Relaxed structures from a DFT study of an In vacancy near the interface of Al2O3 on cation-terminated In0.5Ga0.5As(001)

They can include metastable forms and reference structures, such as a clean host or a free molecule. Learned potentials proposed many of the starting structures, and made any amorphous part.

A periodic cell (Al58As48Ga28H2In27O98, net moment 1 μB), relaxed in HSE06:
261
Lattice="11.849 0 0 0 11.7451 0 0.4268 0.5867 31.418" pbc="T T T"
In 6.528 5.645 0.037
In 0.535 0.108 0.091
Ga 9.101 3.119 0.079
O 7.904 10.578 0.13
Ga 2.683 3.324 0.245
In 11.438 6.591 0.279
In 6.179 0.041 0.476
Ga 2.971 9.164 0.865
Ga 8.991 9.257 0.852
As 4.427 4.734 1.55
As 7.691 1.792 1.685
As 10.29 4.684 1.674
As 1.588 7.463 1.83
As 7.559 7.455 1.79
As 1.727 1.689 1.852
As 10.598 10.751 1.879
As 4.501 10.603 2.049
In 5.982 3.269 3.101
Ga 9.087 0.337 3.24
In 0.094 3.226 3.172
Ga 3.161 6.098 3.218
Ga 8.928 6.051 3.267
In 0.137 9.104 3.324
Ga 3.083 0.363 3.394
In 6.071 8.954 3.372
As 4.534 1.801 4.745
As 10.373 1.792 4.75
As 7.566 4.614 4.739
As 1.734 4.673 4.678
As 10.36 7.557 4.684
As 7.746 10.515 4.709
As 4.406 7.57 4.815
As 1.753 10.556 4.774
In 6.119 0.247 6.154
In 0.15 0.301 6.191
Ga 3.109 3.246 6.172
Ga 8.973 3.185 6.21
In 0.12 6.142 6.178
Ga 9.066 9.004 6.225
Ga 3.103 9.139 6.238
In 6.083 6.136 6.277
As 1.739 1.78 7.635
As 10.39 4.631 7.623
As 7.675 1.672 7.699
As 4.402 4.708 7.693
As 1.646 7.732 7.693
As 4.527 10.55 7.664
As 10.531 10.456 7.722
As 7.747 7.571 7.759
Ga 3.095 0.282 9.046
In 0.143 3.224 9.134
In 6.01 3.175 9.117
Ga 9.059 0.194 9.194
Ga 2.977 6.141 9.176
In 6.077 9.042 9.154
As 11.941 8.975 9.193
Ga 9.208 6.097 9.257
As 1.614 10.506 10.408
As 4.367 1.75 10.583
As 10.362 1.752 10.594
As 7.614 4.675 10.559
As 4.418 7.583 10.576
As 7.726 10.423 10.645
As 1.439 4.904 10.65
In 11.172 6.641 11.629
In 6.052 0.26 12.007
Ga 2.915 3.323 11.963
Ga 2.906 8.973 11.963
In 11.898 11.958 12.037
Ga 8.96 3.24 12.052
In 6.032 6.128 12.066
Ga 9.115 8.904 12.151
As 4.321 10.507 13.293
As 1.616 1.811 13.426
As 10.341 4.762 13.439
As 1.421 7.55 13.351
As 7.58 1.801 13.483
As 4.361 4.668 13.457
As 7.608 7.563 13.609
As 10.315 10.514 13.556
Ga 3.043 0.288 14.729
Ga 2.923 6.146 14.819
Ga 8.955 0.331 14.912
In 5.923 9.167 14.858
In 5.913 3.202 14.98
In 11.9 3.296 14.991
In 11.833 8.98 15.041
Ga 8.975 6.021 15.066
As 1.581 10.721 16.203
As 4.478 1.475 16.318
As 4.422 7.567 16.297
As 7.427 10.755 16.292
As 10.346 1.681 16.447
As 1.732 4.723 16.448
As 7.568 4.542 16.524
As 10.363 7.434 16.648
Ga 2.875 9.066 17.393
Ga 8.733 9.09 17.476
Ga 3.055 2.928 17.612
In 6.338 6.469 17.761
In 0.378 0.547 17.965
Ga 8.827 2.851 17.997
O 1.515 8.005 18.15
In 6.083 0.392 18.267
In 0.459 6.204 18.277
O 7.335 8.163 18.362
O 1.609 2.146 18.567
O 7.844 1.491 18.916
O 4.327 3.337 18.931
H 9.589 3.744 19.018
O 2.836 10.011 19.081
O 8.759 10.136 19.1
O 3.387 6.025 19.506
O 4.357 0.703 19.589
Al 1.376 8.983 19.589
O 0.729 4.638 19.742
Al 7.225 9.289 19.741
O 5.743 10.257 19.671
Al 4.588 4.837 19.781
O 6.07 5.838 19.765
O 11.54 9.359 19.86
O 11.639 11.787 19.885
Al 1.17 2.974 20.059
Al 10.203 10.634 20.106
Al 4.058 10.79 20.134
O 11.804 6.97 20.456
Al 4.397 2.251 20.565
Al 8.036 1.477 20.739
O 11.495 2.505 20.822
O 6.3 2.212 20.889
O 2.295 8.32 20.947
Al 3.122 6.812 20.99
O 9.597 0.485 21.099
O 2.62 2.94 21.078
Al 0.48 5.524 21.228
O 7.22 8.203 21.179
Al 6.223 6.706 21.338
Al 11.037 8.348 21.336
O 4.777 4.025 21.365
O 9.611 9.535 21.393
O 8.6 3.093 21.492
Al 11.455 0.833 21.587
O 3.214 10.627 21.788
Al 10.327 3.285 21.943
Al 6.742 3.686 21.898
O 7.377 11.939 21.92
O 2.143 5.661 21.978
O 4.58 6.927 21.974
O 4.336 1.201 22.162
O 10.99 4.913 22.222
O 6.964 5.438 22.338
O 1.274 0.928 22.37
Al 3.095 4.087 22.426
O 9.927 7.394 22.467
Al 8.522 8.549 22.48
O 0.372 9.039 22.527
Al 2.188 9.252 22.463
Al 6.016 1.095 22.604
Al 9.02 11.489 22.788
Al 2.9 12.116 22.805
O 10.906 11.432 22.987
O 11.038 2.34 23.265
O 6.564 2.694 23.346
Al 10.317 6.032 23.483
O 1.639 3.746 23.603
O 2.917 8.102 23.624
O 8.586 9.959 23.65
O 4.187 4.761 23.684
Al 1.054 2.064 23.772
Al 3.84 6.564 23.789
O 7.634 7.686 23.826
Al 11.84 10.224 23.801
O 8.889 1.147 23.948
Al 7.323 5.981 24.024
O 1.822 10.326 24.058
O 8.989 5.176 24.237
O 6.213 0.465 24.376
O 2.828 1.282 24.35
O 11.785 6.358 24.44
Al 7.384 1.771 24.577
Al 1.217 5.106 24.721
O 5.3 6.812 24.737
Al 10.34 1.693 24.914
Al 8.212 8.943 25.084
Al 2.433 8.975 25.086
O 12.12 1.457 25.228
Al 5.064 4.683 25.237
O 6.828 4.795 25.234
O 2.662 5.939 25.243
O 11.059 9.565 25.231
O 6.391 9.555 25.398
O 9.508 7.571 25.547
Al 8.563 4.149 25.719
Al 11.435 7.773 25.699
O 10.269 3.368 25.807
Al 3.73 1.478 25.872
Al 5.43 8.165 25.888
Al 6.125 11.24 25.864
O 7.875 2.52 26.034
O 4.644 3.053 25.963
O 1.278 8.319 26.21
O 3.759 8.761 26.207
O 9.787 0.512 26.294
O 1.064 4.312 26.307
O 4.626 11.836 26.544
O 8.633 9.707 26.679
Al 10.324 10.514 26.69
Al 0.78 1.054 26.827
O 4.553 5.377 26.905
Al 2.647 5.113 27.009
O 2.432 1.492 27.116
Al 11.459 3.667 27.099
O 11.166 6.578 27.055
Al 9.402 6.665 27.052
O 6.594 7.486 27.088
O 12.134 11.184 27.061
O 6.994 12.061 27.224
O 8.728 5.068 27.254
Al 8.496 1.312 27.382
Al 2.639 8.102 27.59
Al 4.874 3.683 27.73
O 11.599 2.068 27.878
O 1.953 6.462 27.976
Al 7.667 8.857 28.023
Al 5.616 6.351 28.13
O 3.123 3.819 28.203
O 10.863 9.461 28.208
Al 12.144 6.213 28.443
O 4.197 7.578 28.411
O 6.1 9.718 28.448
Al 5.459 12.138 28.36
O 4.942 2.116 28.474
O 8.726 2.7 28.523
O 6.266 4.644 28.486
O 8.893 7.481 28.464
Al 0.417 10.405 28.602
Al 3.113 1.963 28.748
Al 8.002 4.252 28.725
O 11.788 4.5 28.689
O 2.01 9.535 28.689
O 9.289 12.099 28.855
O 3.754 11.914 29.142
Al 10.68 1.353 29.251
Al 5.233 8.575 29.427
Al 10.025 8.483 29.452
O 8.487 9.533 29.494
O 11.483 7.193 29.683
O 11.837 11.743 29.736
O 6.203 7.119 29.763
Al 3.073 10.486 29.765
Al 8.112 11.182 29.784
O 6.553 12.044 29.849
O 1.756 2.132 29.924
Al 0.67 3.536 30.02
O 8.326 4.759 30.454
O 10.919 2.668 30.555
O 4.224 9.389 30.587
H 4.163 3.284 30.69
O 1.508 4.646 31.078
O 10.454 8.773 31.188
O 2.214 10.797 31.266

A periodic cell (Al58As48Ga28H2In27O98, charge +1), relaxed in HSE06:
261
Lattice="11.849 0 0 0 11.7451 0 0.4268 0.5867 31.418" pbc="T T T"
In 0.501 0.119 0.048
In 6.519 5.623 0.021
Ga 9.103 3.125 0.086
O 7.877 10.569 0.116
Ga 2.655 3.314 0.222
In 11.438 6.587 0.267
In 6.165 0.045 0.455
Ga 2.954 9.178 0.846
Ga 8.978 9.257 0.827
As 4.405 4.728 1.537
As 7.671 1.795 1.674
As 10.281 4.692 1.674
As 1.698 1.684 1.835
As 1.571 7.476 1.816
As 7.543 7.451 1.767
As 10.573 10.764 1.859
As 4.482 10.617 2.034
In 5.952 3.259 3.08
Ga 9.06 0.343 3.217
In 0.08 3.229 3.153
Ga 8.9 6.048 3.244
Ga 3.128 6.097 3.184
In 6.055 8.958 3.332
In 0.124 9.127 3.295
Ga 3.06 0.371 3.377
As 10.343 7.565 4.645
As 4.503 1.808 4.741
As 10.354 1.796 4.731
As 7.537 4.609 4.721
As 1.711 4.676 4.671
As 7.717 10.527 4.687
As 4.352 7.599 4.762
As 1.729 10.573 4.768
In 6.092 0.253 6.138
In 0.117 6.189 6.137
In 0.13 0.32 6.181
Ga 3.076 3.247 6.168
Ga 8.935 3.162 6.177
In 5.971 6.117 6.178
Ga 9.083 9.036 6.16
Ga 3.08 9.155 6.225
As 1.698 1.806 7.648
As 10.394 4.628 7.582
As 7.6 7.647 7.621
As 7.655 1.665 7.696
As 4.37 4.706 7.693
As 1.635 7.743 7.685
As 10.523 10.459 7.703
As 4.499 10.568 7.659
Ga 8.696 5.836 8.796
Ga 3.069 0.298 9.043
In 5.966 3.145 9.102
In 11.962 3.236 9.184
Ga 2.956 6.156 9.168
As 11.932 8.983 9.183
In 6.032 9.087 9.187
Ga 9.039 11.912 9.181
As 1.606 10.503 10.41
As 4.363 1.732 10.603
As 10.36 1.715 10.59
As 7.577 4.657 10.584
As 4.404 7.581 10.577
As 1.436 4.925 10.671
As 7.774 10.367 10.657
In 6.098 0.241 12.001
Ga 9.017 3.221 12.044
Ga 2.92 3.321 11.984
In 11.432 6.655 11.958
Ga 2.941 9.007 11.965
In 6.017 6.167 12.096
Ga 9.229 8.757 12.104
In 11.907 11.942 12.062
As 4.359 10.516 13.301
As 1.626 1.804 13.436
As 7.607 1.806 13.471
As 4.382 4.657 13.468
As 10.356 4.725 13.49
As 1.56 7.635 13.498
As 10.318 10.461 13.528
As 7.642 7.553 13.611
Ga 3.07 0.292 14.737
Ga 8.973 0.299 14.892
Ga 2.995 6.126 14.892
In 5.958 9.16 14.864
In 5.941 3.192 14.993
In 11.919 3.261 15.039
Ga 8.979 6.012 15.095
In 11.837 9.024 15.112
As 1.618 10.74 16.229
As 4.498 1.474 16.328
As 4.47 7.571 16.329
As 7.442 10.759 16.294
As 10.358 1.633 16.451
As 7.588 4.529 16.544
As 1.745 4.717 16.471
As 10.375 7.43 16.665
Ga 2.9 9.064 17.41
Ga 8.75 9.098 17.488
Ga 3.07 2.923 17.627
In 6.374 6.462 17.787
In 0.398 0.538 17.998
Ga 8.849 2.821 18.002
O 1.524 8.013 18.148
In 6.092 0.388 18.288
In 0.478 6.209 18.304
O 7.355 8.169 18.372
O 1.617 2.148 18.573
O 7.852 1.483 18.923
O 4.342 3.34 18.935
H 9.633 3.714 19.005
O 2.848 10.011 19.088
O 8.769 10.149 19.102
O 3.393 6.028 19.508
O 4.359 0.707 19.589
Al 1.38 8.988 19.593
O 0.739 4.639 19.749
O 5.757 10.27 19.666
Al 4.592 4.839 19.789
O 6.078 5.838 19.775
Al 7.239 9.297 19.751
O 11.541 9.358 19.853
O 11.65 11.788 19.909
Al 1.175 2.974 20.068
Al 10.211 10.642 20.118
Al 4.066 10.795 20.144
O 11.811 6.968 20.455
Al 4.404 2.252 20.574
Al 8.04 1.477 20.75
O 11.496 2.51 20.816
O 6.305 2.211 20.893
O 2.296 8.32 20.948
Al 3.128 6.814 20.994
O 9.6 0.488 21.109
O 2.627 2.94 21.081
Al 0.485 5.525 21.238
O 7.222 8.208 21.183
Al 6.228 6.711 21.349
Al 11.039 8.349 21.335
O 4.783 4.024 21.37
O 9.614 9.534 21.393
O 8.602 3.097 21.49
Al 11.452 0.848 21.615
O 3.221 10.624 21.79
Al 10.329 3.289 21.939
Al 6.746 3.687 21.904
O 7.378 11.937 21.924
O 2.149 5.663 21.981
O 4.584 6.929 21.978
O 4.34 1.196 22.163
O 10.993 4.914 22.226
O 6.967 5.438 22.343
O 1.279 0.927 22.374
Al 3.099 4.087 22.431
O 9.931 7.395 22.464
Al 8.526 8.551 22.484
O 0.374 9.045 22.523
Al 2.19 9.252 22.465
Al 6.019 1.094 22.611
Al 9.016 11.493 22.8
Al 2.903 12.112 22.809
O 10.901 11.435 23.004
O 11.042 2.321 23.245
O 6.564 2.695 23.352
Al 10.319 6.036 23.485
O 1.64 3.748 23.603
O 2.919 8.101 23.625
O 4.19 4.761 23.686
O 8.586 9.959 23.654
Al 1.069 2.062 23.777
Al 3.843 6.565 23.793
O 7.634 7.687 23.824
Al 11.842 10.223 23.805
O 8.88 1.159 23.953
Al 7.325 5.982 24.027
O 1.826 10.328 24.056
O 8.992 5.176 24.234
O 2.83 1.286 24.35
O 6.208 0.466 24.38
O 11.791 6.361 24.436
Al 7.375 1.776 24.593
Al 1.222 5.109 24.721
O 5.305 6.807 24.741
Al 10.345 1.686 24.901
Al 8.211 8.941 25.086
Al 2.436 8.979 25.085
O 12.123 1.461 25.227
Al 5.069 4.683 25.236
O 6.834 4.792 25.235
O 2.668 5.938 25.248
O 11.061 9.559 25.232
O 6.39 9.551 25.4
O 9.508 7.565 25.542
Al 8.568 4.145 25.709
Al 11.439 7.773 25.695
O 10.268 3.361 25.784
Al 3.726 1.48 25.873
Al 5.429 8.162 25.892
Al 6.114 11.235 25.859
O 4.647 3.051 25.962
O 7.868 2.521 26.058
O 1.282 8.318 26.207
O 3.761 8.766 26.207
O 9.787 0.505 26.282
O 1.064 4.316 26.306
O 4.616 11.834 26.544
O 8.633 9.699 26.683
Al 10.324 10.508 26.69
Al 0.771 1.058 26.831
O 4.563 5.374 26.91
Al 2.65 5.116 27.01
O 11.171 6.579 27.048
Al 9.408 6.656 27.045
O 2.426 1.498 27.116
Al 11.452 3.672 27.083
O 6.6 7.48 27.088
O 12.127 11.187 27.058
O 6.982 12.058 27.216
O 8.752 5.048 27.251
Al 8.495 1.286 27.366
Al 2.635 8.107 27.587
Al 4.881 3.681 27.726
O 11.591 2.08 27.874
O 1.955 6.463 27.978
Al 7.672 8.838 28.024
Al 5.627 6.34 28.126
O 3.129 3.822 28.203
O 10.86 9.46 28.212
Al 5.444 12.142 28.349
Al 12.145 6.213 28.436
O 4.198 7.579 28.402
O 4.94 2.119 28.475
O 8.826 2.676 28.533
O 6.295 4.624 28.472
O 8.898 7.464 28.46
O 6.116 9.71 28.463
Al 0.398 10.427 28.609
Al 3.109 1.971 28.743
Al 8.035 4.225 28.715
O 11.776 4.504 28.679
O 1.994 9.543 28.686
O 9.256 12.064 28.831
O 3.745 11.92 29.138
Al 10.588 1.412 29.218
Al 10.027 8.473 29.448
Al 5.228 8.57 29.425
O 8.484 9.504 29.508
O 11.478 7.185 29.679
O 11.786 11.78 29.719
O 6.192 7.105 29.762
Al 3.062 10.489 29.752
Al 8.081 11.153 29.764
O 6.537 12.046 29.837
O 1.756 2.147 29.926
Al 0.652 3.54 30.005
O 8.326 4.74 30.449
O 10.906 2.682 30.562
O 4.212 9.392 30.578
H 4.159 3.291 30.688
O 1.484 4.652 31.073
O 10.457 8.769 31.188
O 2.193 10.806 31.251

A periodic cell (Al58As48Ga28H2In27O98, net moment 1 μB), relaxed in HSE06:
261
Lattice="11.849 0 0 0 11.7451 0 0.4268 0.5867 31.418" pbc="T T T"
In 0.522 0.147 0.104
Ga 9.094 3.155 0.086
In 6.523 5.686 0.054
O 7.886 10.604 0.139
Ga 2.67 3.36 0.274
In 11.421 6.628 0.287
In 6.157 0.069 0.477
Ga 2.945 9.196 0.869
Ga 8.98 9.294 0.866
As 4.394 4.791 1.571
As 7.665 1.834 1.671
As 10.279 4.727 1.688
As 1.555 7.503 1.84
As 7.544 7.5 1.817
As 1.683 1.756 1.897
As 10.59 10.794 1.888
As 4.45 10.66 2.046
In 5.956 3.308 3.093
Ga 9.071 0.402 3.224
In 0.077 3.321 3.243
Ga 3.099 6.134 3.25
Ga 8.927 6.094 3.289
In 0.126 9.152 3.349
Ga 3.032 0.402 3.424
In 6.002 8.998 3.359
As 7.689 10.581 4.635
As 4.481 1.871 4.74
As 7.549 4.653 4.725
As 10.349 7.621 4.725
As 10.347 1.849 4.764
As 1.667 4.806 4.808
As 4.327 7.626 4.816
As 1.729 10.58 4.826
In 6.12 0.339 6.099
In 11.922 0.297 6.222
Ga 3.041 3.271 6.208
Ga 8.983 3.281 6.22
In 5.996 6.153 6.206
Ga 8.966 9.074 6.17
Ga 3.087 9.182 6.331
In 0.106 6.38 6.397
As 1.724 1.732 7.648
As 7.627 7.595 7.639
As 4.59 10.612 7.608
As 7.633 1.777 7.66
As 4.371 4.74 7.684
As 10.373 4.727 7.69
As 10.31 10.53 7.657
As 1.698 8.046 8.086
Ga 3.064 11.887 9.048
Ga 8.954 0.241 9.128
In 0.134 3.213 9.101
In 5.967 3.204 9.123
In 6.062 9.069 9.114
Ga 3.071 6.225 9.21
Ga 9.045 6.209 9.185
As 1.601 10.073 10.053
As 10.506 7.819 10.314
As 4.375 1.671 10.539
As 10.385 1.688 10.531
As 7.651 4.639 10.543
As 1.662 4.727 10.587
As 4.57 7.528 10.627
As 7.625 10.519 10.608
Ga 3.001 8.967 11.843
Ga 9.017 8.908 11.928
In 11.884 11.766 11.883
In 6.032 0.277 12.021
Ga 3.011 3.175 11.96
Ga 9.018 3.184 12.011
In 11.839 6.248 11.951
In 6.117 6.035 12.125
As 1.623 1.648 13.327
As 4.355 10.458 13.288
As 10.31 10.374 13.449
As 7.639 1.766 13.474
As 4.412 4.573 13.472
As 10.386 4.647 13.483
As 1.668 7.599 13.481
As 7.686 7.543 13.57
Ga 3.059 11.957 14.712
In 5.972 9.093 14.826
Ga 9.013 11.98 14.845
Ga 3.046 6.074 14.88
In 5.978 3.139 15.004
In 11.938 3.138 14.976
In 11.844 8.943 15.026
Ga 9.037 6.016 15.05
As 1.602 10.665 16.203
As 4.494 1.415 16.309
As 4.497 7.522 16.334
As 7.458 10.711 16.255
As 10.377 1.556 16.436
As 1.763 4.631 16.415
As 7.642 4.509 16.513
As 10.406 7.4 16.652
Ga 2.908 9.014 17.394
Ga 8.765 9.069 17.468
Ga 3.083 2.873 17.616
In 6.412 6.42 17.772
In 0.423 0.486 17.982
Ga 8.872 2.777 17.969
O 1.544 7.953 18.145
In 0.512 6.141 18.247
In 6.099 0.351 18.256
O 7.386 8.129 18.367
O 1.628 2.107 18.576
O 7.849 1.461 18.908
O 4.344 3.313 18.931
H 9.67 3.642 18.986
O 2.848 9.973 19.073
O 8.776 10.127 19.086
O 3.394 6.003 19.505
O 4.369 0.681 19.59
Al 1.38 8.935 19.581
O 5.761 10.237 19.647
O 0.741 4.614 19.738
Al 7.249 9.269 19.732
Al 4.597 4.816 19.779
O 6.084 5.814 19.769
O 11.547 9.338 19.838
O 11.658 11.765 19.901
Al 1.183 2.949 20.062
Al 10.215 10.62 20.102
Al 4.066 10.767 20.126
O 11.832 6.961 20.455
Al 4.411 2.23 20.568
Al 8.042 1.465 20.733
O 11.507 2.49 20.826
O 6.31 2.201 20.886
O 2.308 8.305 20.946
Al 3.133 6.795 20.987
O 9.603 0.473 21.093
O 2.632 2.926 21.08
Al 0.492 5.51 21.221
O 7.228 8.191 21.174
Al 6.231 6.695 21.337
Al 11.047 8.333 21.327
O 4.787 4.011 21.367
O 9.621 9.515 21.381
O 8.61 3.084 21.482
Al 11.464 0.819 21.589
O 3.221 10.618 21.781
Al 10.335 3.274 21.941
Al 6.75 3.677 21.894
O 7.385 11.933 21.923
O 2.153 5.647 21.975
O 4.589 6.919 21.971
O 4.346 1.188 22.168
O 10.999 4.904 22.214
O 6.975 5.429 22.337
O 1.279 0.921 22.378
Al 3.106 4.076 22.43
O 9.935 7.383 22.462
Al 8.531 8.541 22.476
O 0.377 9.038 22.518
Al 2.193 9.245 22.455
Al 6.026 1.087 22.611
Al 9.024 11.491 22.791
Al 2.906 12.106 22.811
O 10.91 11.427 22.984
O 11.042 2.342 23.272
O 6.574 2.689 23.344
Al 10.328 6.021 23.477
O 1.646 3.743 23.607
O 2.92 8.099 23.622
O 8.593 9.954 23.642
O 4.194 4.762 23.685
Al 1.059 2.061 23.776
Al 3.842 6.563 23.788
O 7.635 7.684 23.822
Al 11.845 10.22 23.797
O 8.897 1.146 23.953
Al 7.337 5.977 24.02
O 1.828 10.326 24.049
O 8.998 5.174 24.236
O 6.223 0.465 24.383
O 2.833 1.282 24.354
O 11.787 6.356 24.442
Al 7.392 1.773 24.581
Al 1.221 5.104 24.723
O 5.294 6.815 24.743
Al 10.343 1.704 24.923
Al 8.21 8.948 25.081
Al 2.434 8.975 25.082
O 12.122 1.463 25.234
Al 5.064 4.703 25.245
O 6.831 4.805 25.236
O 2.664 5.941 25.244
O 11.062 9.571 25.231
O 6.389 9.561 25.397
O 9.505 7.58 25.549
Al 8.565 4.159 25.727
Al 11.433 7.777 25.698
O 10.271 3.379 25.816
Al 3.729 1.493 25.878
Al 5.426 8.172 25.889
Al 6.126 11.246 25.873
O 7.879 2.529 26.035
O 4.64 3.071 25.971
O 1.277 8.325 26.206
O 3.756 8.77 26.209
O 9.786 0.525 26.305
O 1.065 4.322 26.314
O 4.627 11.852 26.549
O 8.628 9.72 26.674
Al 10.322 10.525 26.69
Al 0.778 1.067 26.836
O 4.549 5.395 26.915
Al 2.644 5.128 27.017
O 2.429 1.51 27.123
Al 11.459 3.684 27.108
O 11.161 6.595 27.062
Al 9.397 6.683 27.059
O 6.586 7.501 27.096
O 12.133 11.197 27.066
O 6.993 12.073 27.232
O 8.724 5.085 27.258
Al 8.493 1.328 27.391
Al 2.633 8.12 27.595
Al 4.87 3.702 27.739
O 11.597 2.085 27.887
O 1.946 6.479 27.98
Al 7.655 8.878 28.023
Al 5.608 6.371 28.143
O 3.119 3.836 28.214
O 10.852 9.484 28.216
O 4.187 7.596 28.422
O 6.085 9.737 28.445
Al 5.451 12.154 28.363
O 4.937 2.134 28.482
O 8.717 2.724 28.527
O 6.26 4.666 28.497
Al 12.137 6.236 28.454
O 8.884 7.503 28.467
Al 0.407 10.427 28.612
Al 7.997 4.277 28.734
O 11.784 4.521 28.696
O 2 9.553 28.694
Al 3.108 1.982 28.757
O 9.281 12.126 28.87
O 3.745 11.934 29.144
Al 10.674 1.377 29.261
Al 5.22 8.6 29.434
Al 10.01 8.509 29.458
O 8.472 9.557 29.493
O 11.471 7.219 29.689
O 11.829 11.768 29.743
O 6.194 7.146 29.775
Al 3.059 10.51 29.769
Al 8.101 11.206 29.792
O 1.752 2.155 29.939
O 6.539 12.061 29.853
Al 0.667 3.561 30.031
O 8.322 4.795 30.459
O 10.913 2.696 30.563
O 4.208 9.415 30.594
H 4.151 3.301 30.731
O 1.5 4.676 31.084
O 10.43 8.801 31.196
O 2.196 10.832 31.266
